compound  case  method  remark  result
amorphous HfO2 with 6.7 OH per nm²  reaction O-H* + HfCl4 → O-HfCl3* + HCl at a full inhibitor layer of methanethiol (bound by MeSH + OH* → CH3S* + H2O; 3.3 per nm²), 1.19 nm² cell, gas at 10 Pa  transition-state theory on optB88-vdW//r²SCAN+rVV10  not checked against measurements; one patch of a glass that a learned potential made; with estimated vibrations  log10(r_net / s⁻¹) per site at 150 °C, competing reactions neglected 4.2; log10(r_net / s⁻¹) per site at 250 °C, competing reactions neglected 4.1; log10(r_net / s⁻¹) per site at 350 °C, competing reactions neglected 4.1
amorphous SiO₂ surface with an OH density of 4.1 nm⁻²  reaction C5H10F3OSi* + H* → C5H11F3OSi at a full inhibitor layer of (dimethylamino)dimethyl(3,3,3-trifluoropropyl)silane (bound by SiMe2(C2H4CF3)(NMe2) + H* → SiC5H10F3* + C2H7N; 2.1 per nm²), 1.45 nm² cell  transition-state theory on r²SCAN+rVV10  this method missed its lab check on layers' densities and losses; no saddle was found; one patch of a glass that a learned potential made; the reference surface relaxed to a lower form; the slab has a lower form  log10(r_net / s⁻¹) per site at 150 °C, competing reactions neglected -14.8; log10(r_net / s⁻¹) per site at 250 °C, competing reactions neglected -8.3; log10(r_net / s⁻¹) per site at 350 °C, competing reactions neglected -3.9; log10(r_net / s⁻¹) per site at 450 °C, competing reactions neglected -0.7
amorphous Ta₂O₅ surface with an OH density of 4.7 nm⁻²  reaction O-H* + Ru(EtCp)(dmpd) → O-Ru(dmpd)* + EtCpH (Ru(EtCp)(dmpd) = (2,4-dimethylpentadienyl)(ethylcyclopentadienyl)ruthenium), 1.27 nm² cell, gas at 10 Pa  transition-state theory on optB88-vdW//r²SCAN+rVV10  r2SCAN+rVV10 missed its lab check on sticking probabilities; one patch of a glass that a learned potential made; the product can fall back, so it assumes a further step that takes 1 s; the saddle may be that of another motion; the slab has a lower form  log10(r_net / s⁻¹) per site at 150 °C, competing reactions neglected -7.3; log10(r_net / s⁻¹) per site at 250 °C, competing reactions neglected -6.4; log10(r_net / s⁻¹) per site at 350 °C, competing reactions neglected -5.3; log10(r_net / s⁻¹) per site at 450 °C, competing reactions neglected -4.1
bare Ru(0001)  reaction Ru(tmm)(CO)3 → Ru(tmm)(CO)2* + CO* (Ru(tmm)(CO)3 = tricarbonyl(trimethylenemethane)ruthenium) at a full inhibitor layer of butyltrihydroxysilane (bound by Si(nBu)(OH)3 → SiC4H11O3* + ½ H2; 5.1 per nm²), 1.57 nm² cell, gas at 10 Pa  transition-state theory on optB88-vdW//r²SCAN+rVV10  not checked against measurements; a structure isn't fully relaxed; from a constrained structure, not a true saddle; the final products' energy is unknown; the inhibitors move aside, over an unknown barrier; with estimated vibrations  log10(r_net / s⁻¹) per site at 150 °C, competing reactions neglected -65.1; log10(r_net / s⁻¹) per site at 250 °C, competing reactions neglected -52.9; log10(r_net / s⁻¹) per site at 350 °C, competing reactions neglected -44.6
bare Cu(111)  reaction Ru(tmm)(CO)3 → Ru(tmm)(CO)2* + CO* (Ru(tmm)(CO)3 = tricarbonyl(trimethylenemethane)ruthenium) at a full inhibitor layer of octylphosphonic acid (bound by OctPO3H2 → PC8H18O3* + ½ H2; 5.4 per nm²), 1.48 nm² cell, gas at 10 Pa  transition-state theory on optB88-vdW//r²SCAN+rVV10  not checked against measurements; a surface atom is drawn up, over an unknown barrier; from a constrained structure, not a true saddle; the final products' energy is unknown; the inhibitors move aside, over an unknown barrier; with estimated vibrations  log10(r_net / s⁻¹) per site at 150 °C, competing reactions neglected -73.0; log10(r_net / s⁻¹) per site at 250 °C, competing reactions neglected -59.3; log10(r_net / s⁻¹) per site at 350 °C, competing reactions neglected -49.9
W (110), bare  reaction HfCl4 → HfCl3* + Cl* at a full inhibitor layer of (dimethylamino)dimethyl(3,3,3-trifluoropropyl)silane (bound by SiMe2(C2H4CF3)(NMe2) → SiC6H13NF3* + CH3*; 1.3 per nm²), 1.48 nm² cell, gas at 10 Pa  transition-state theory on optB88-vdW//r²SCAN+rVV10  not checked against measurements; the inhibitors move aside, over an unknown barrier; the product can fall back, so it assumes a further step that takes 1 s; with estimated vibrations  log10(r_net / s⁻¹) per site at 150 °C, competing reactions neglected -0.4; log10(r_net / s⁻¹) per site at 250 °C, competing reactions neglected -0.3; log10(r_net / s⁻¹) per site at 350 °C, competing reactions neglected -1.7
a-Si₃N₄ slab terminated by NH₂ (4.3 nm⁻²) and NH (4.3 nm⁻²)  reaction N-H* + Ru(EtCp)2 → N-Ru(EtCp)* + EtCpH (Ru(EtCp)2 = bis(ethylcyclopentadienyl)ruthenium) at a full inhibitor layer of pinacolborane (bound by HBpin + H* → BC6H12O2* + H2; 1.7 per nm²), 1.16 nm² cell, gas at 10 Pa  transition-state theory on optB88-vdW//r²SCAN+rVV10  not checked against measurements; its edge-sharing tetrahedra may be unusually reactive; one patch of a glass that a learned potential made; the slab has a lower form; with estimated vibrations  log10(r_net / s⁻¹) per site at 150 °C, competing reactions neglected -21.8; log10(r_net / s⁻¹) per site at 250 °C, competing reactions neglected -16.9; log10(r_net / s⁻¹) per site at 350 °C, competing reactions neglected -13.7
native oxide of molybdenum, modeled as amorphous MoO₃ with 4.1 OH per nm²  reaction O-H* + Ru(EtCp)2 → O-Ru(EtCp)* + EtCpH (Ru(EtCp)2 = bis(ethylcyclopentadienyl)ruthenium) at a full inhibitor layer of pyridine (bound by pyridine → C5H4N* + H*; 2.0 per nm²), 1.46 nm² cell, gas at 10 Pa  transition-state theory on HSE06-D3(BJ)//r²SCAN+rVV10  not checked against measurements; a higher saddle may lie on the way; a structure isn't fully relaxed; no saddle was found; one patch of a glass that a learned potential made; the products lie above the transition state; with estimated vibrations  log10(r_net / s⁻¹) per site at 150 °C, competing reactions neglected -15.3; log10(r_net / s⁻¹) per site at 250 °C, competing reactions neglected -12.3; log10(r_net / s⁻¹) per site at 350 °C, competing reactions neglected -10.4
amorphous WO₃ slab with a surface OH density of 4.1 per nm², modeling the native oxide on tungsten  reaction O-H* + HfCl4 → O-HfCl3* + HCl at a full inhibitor layer of butylphosphonic acid (bound by BuPO3H2 + OH* → PC4H10O3* + H2O; 1.4 per nm²), less one molecule per cell,, 1.46 nm² cell, gas at 10 Pa  transition-state theory on r²SCAN+rVV10  not checked against measurements; one patch of a glass that a learned potential made; with estimated vibrations  log10(r_net / s⁻¹) per site at 150 °C, competing reactions neglected 4.2; log10(r_net / s⁻¹) per site at 250 °C, competing reactions neglected 4.1; log10(r_net / s⁻¹) per site at 350 °C, competing reactions neglected 4.0
bare NiSi(010), in the setting Pnma, whose b is the shortest axis  reaction Ru(EtCp)2 → C14H17Ru* + H* (by C-H scission; Ru(EtCp)2 = bis(ethylcyclopentadienyl)ruthenium), 1.13 nm² cell, gas at 10 Pa  transition-state theory on rev-vdW-DF2//r²SCAN+rVV10  this method missed its lab check on sticking probabilities; a higher saddle may lie on the way; assumes that the H is carried off; crowded by its periodic images; the adsorbed molecule has a nearly broken bond; the slab has a lower form; with estimated vibrations  log10(r_net / s⁻¹) per site at 150 °C, competing reactions neglected 2.8; log10(r_net / s⁻¹) per site at 250 °C, competing reactions neglected 4.1; log10(r_net / s⁻¹) per site at 350 °C, competing reactions neglected 4.1; log10(r_net / s⁻¹) per site at 450 °C, competing reactions neglected 4.1
Co native oxide surface model: wurtzite CoO(0001), 5.7 OH/nm², all bridging  reaction MoCl5 → MoCl4* + Cl* at a full inhibitor layer of butanethiol (bound by BuSH + OH* → C4H9S* + H2O; 5.7 per nm²), 1.40 nm² cell, gas at 10 Pa  transition-state theory on HSE06-D3(BJ)//r²SCAN+rVV10  not checked against measurements; a higher saddle may lie on the way; a surface atom is drawn up, over an unknown barrier; from a constrained structure, not a true saddle; its electronic state is in doubt; other bonds change too; the inhibitors move aside, over an unknown barrier; the product can fall back, so it assumes a further step that takes 1 s; the top is only an upper limit; the top may be a constrained point on the way into the layer; with estimated vibrations  log10(r_net / s⁻¹) per site at 250 °C, competing reactions neglected -18.8; log10(r_net / s⁻¹) per site at 550 °C, competing reactions neglected -12.1
disordered RuO₂ layer on Ru(0001), with 3.8 OH per nm² (a model of ruthenium's native oxide)  reaction hexyne → C6H9* + H* (by C-H scission; hexyne = 3-hexyne), 1.57 nm² cell, gas at 10 Pa  transition-state theory on optB88-vdW//r²SCAN+rVV10  r2SCAN+rVV10 missed its lab check on sticking probabilities; its electronic state is in doubt; one patch of a glass that a learned potential made; the product can fall back, so it assumes a further step that takes 1 s; with estimated vibrations  log10(r_net / s⁻¹) per site at 150 °C, competing reactions neglected -7.1; log10(r_net / s⁻¹) per site at 250 °C, competing reactions neglected -8.7; log10(r_net / s⁻¹) per site at 350 °C, competing reactions neglected -9.8; log10(r_net / s⁻¹) per site at 450 °C, competing reactions neglected -10.6
Si₀.₅Ge₀.₅(100)-2×1 surface with one hydrogen atom bonded to each end of every dimer  reaction Ge-H* + PH2(tBu) → Ge-PH2* + isobutane (PH2(tBu) = (tert-butyl)phosphine), 1.22 nm² cell, gas at 10 Pa  transition-state theory on r²SCAN+rVV10  this method missed its lab check on sticking probabilities; a lower path may exist; a structure isn't fully relaxed; one random arrangement of the alloy; with estimated vibrations  log10(r_net / s⁻¹) per site at 150 °C, competing reactions neglected -30.7; log10(r_net / s⁻¹) per site at 250 °C, competing reactions neglected -24.9; log10(r_net / s⁻¹) per site at 350 °C, competing reactions neglected -20.8; log10(r_net / s⁻¹) per site at 450 °C, competing reactions neglected -17.9
Ir (111), bare  reaction HfCl4 → HfCl3* + Cl* at a full inhibitor layer of aniline (bound by aniline → aniline*; 1.3 per nm²), 1.59 nm² cell, gas at 10 Pa  transition-state theory on optB88-vdW//r²SCAN+rVV10  not checked against measurements; the product can fall back, so it assumes a further step that takes 1 s; with estimated vibrations  log10(r_net / s⁻¹) per site at 150 °C, competing reactions neglected 1.2; log10(r_net / s⁻¹) per site at 250 °C, competing reactions neglected 1.1; log10(r_net / s⁻¹) per site at 350 °C, competing reactions neglected 1.1
amorphous Al2O3 with 7.2 OH per nm²  reaction GaCl3 → GaCl2* + Cl* at a full inhibitor layer of aniline (bound by aniline + OH* → C6H6N* + H2O; 4.5 per nm²), less one molecule per cell,, 1.11 nm² cell, gas at 10 Pa  transition-state theory on ωB97M-V//r²SCAN+rVV10  not checked against measurements; from a constrained structure, not a true saddle; one patch of a glass that a learned potential made; the product can fall back, so it assumes a further step that takes 1 s; the slab has a lower form; the top may be a constrained point on the way into the layer; with estimated vibrations  log10(r_net / s⁻¹) per site at 150 °C, competing reactions neglected 4.1; log10(r_net / s⁻¹) per site at 250 °C, competing reactions neglected 2.1; log10(r_net / s⁻¹) per site at 350 °C, competing reactions neglected -0.4
4H-SiC(0001), with one H on each top Si atom  reaction Si-H* + Hf(OtBu)4 → Si-Hf(OtBu)3* + tBuOH (Hf(OtBu)4 = tetrakis(tert-butoxo)hafnium), 1.56 nm² cell, gas at 10 Pa  transition-state theory on ωB97M-V//r²SCAN+rVV10  r2SCAN+rVV10 missed its lab check on sticking probabilities; from a constrained structure, not a true saddle; on the hexagonally stacked one of this polytype's two terraces; with estimated vibrations  log10(r_net / s⁻¹) per site at 150 °C, competing reactions neglected -23.2; log10(r_net / s⁻¹) per site at 250 °C, competing reactions neglected -20.0; log10(r_net / s⁻¹) per site at 350 °C, competing reactions neglected -17.8; log10(r_net / s⁻¹) per site at 450 °C, competing reactions neglected -16.2